First-principles data

- gamma′-AlNi3, V(Al) (q = 0) defect, 32-atom host supercell: r²SCAN mean outward relaxation of the nearest neighbours around the defect -0.035 Å, maximum change in position of a host atom 0.035 Å
- Ir2La5Sb in Fmmm, #69, V(Sb) (q = 0) defect, 32-atom host supercell: r²SCAN mean outward relaxation of the nearest neighbours around the defect 0.037 Å, maximum change in position of a host atom 0.092 Å
- AlGa2In5N8 in P3m1, #156, V(N) (q = 0) defect (site 7 of 8), 48-atom host supercell: r²SCAN mean outward relaxation of the nearest neighbours around the defect -0.100 Å, maximum change in position of a host atom 0.137 Å
- Ba5Sb3 in P63/mcm, #193, V(Ba) (q = 0) defect (14-fold site), 32-atom host supercell: r²SCAN mean outward relaxation of the nearest neighbours around the defect -0.102 Å, maximum change in position of a host atom 0.452 Å
- TaKN2 in I-42d, #122, V(Ta) (q = 0) defect, 32-atom host supercell: r²SCAN mean outward relaxation of the nearest neighbours around the defect 0.189 Å, maximum change in position of a host atom 0.546 Å
- Pt6CaB2 in P-31m, #162, V(B) (q = 0) defect, 27-atom host supercell: r²SCAN mean outward relaxation of the nearest neighbours around the defect -0.047 Å, maximum change in position of a host atom 0.108 Å
- Al4Ni3Pt in I4/mmm, #139, V(Pt) (q = 0) defect, 32-atom host supercell: r²SCAN mean outward relaxation of the nearest neighbours around the defect -0.075 Å, maximum change in position of a host atom 0.172 Å
- Zr5Sn3S in P63/mcm, neutral Zr-on-Sn antisite, 36-atom cell: r²SCAN mean outward relaxation of the nearest neighbours around the defect -0.012 Å, maximum change in position of a host atom 0.136 Å